First-principles data

When δ-WN (P-6m2) (+1.2% biaxial strain in the (0001) plane) is calculated with DFT-PBE, the cell length a is 2.906 angstrom, the lattice constant c is 2.880 angstrom, the density is 15.60 g/cc, the mean NN distance is 2.211 angstrom, the shortest center-to-vertex distance in the W coordination polyhedron is 2.211 angstrom and the d_max from W to its first coordination shell is 2.211 angstrom. Measurements on WN (hexagonal, WC type (Bh), P-6m2) find a = 2.893, c = 2.826 Å (possibly oxygen-containing). Measurements on unstrained WN (hexagonal, P-6m2) find a density of 15.94 g/cm³.
We ran r2SCAN+D3(BJ) on Sb2PI (P3m1) (pressure: 3 GPa) and found that its cell length a is 3.895 angstrom, its lattice constant c is 24.27 angstrom, its density is 6.272 g/cc, its mean NN distance is 2.847 angstrom, its shortest center-to-vertex distance in the Sb coordination polyhedron is 2.627 angstrom and its d_max from Sb to its first coordination shell is 3.246 angstrom.
We ran DFT-PBEsol on a sheet of CeLaTe6 and found that its cell length a is 4.353 angstrom, its mean NN distance is 3.145 angstrom, its separation of the outermost nuclei along the surface normal is 9.175 angstrom, its shortest center-to-vertex distance in the La coordination polyhedron is 3.226 angstrom and its d_max from La to its first coordination shell is 3.347 angstrom.
We ran DFT-PBE on Sn6As3I2Cl (C2/m) (at 0.5 GPa) and found that its cell length a is 7.454 angstrom, its b-axis lattice constant is 12.93 angstrom, its lattice constant c is 7.906 angstrom, its density is 5.634 g/cc, its mean NN distance is 3.013 angstrom and its shortest center-to-vertex distance in the As coordination polyhedron is 2.901 angstrom.